When Ni in place of one Al atom 4.9 Å below the Al/Sc-terminated Al3Sc(111) surface is calculated with BEEF-vdW on rescaled rev-vdW-DF2 geometries (remark: the same calculation in rev-vdW-DF2 missed its lab check on pure metals), the substitution energy (Ni taken from ferromagnetic solid Ni, Al returned to solid Al) is -0.03 eV.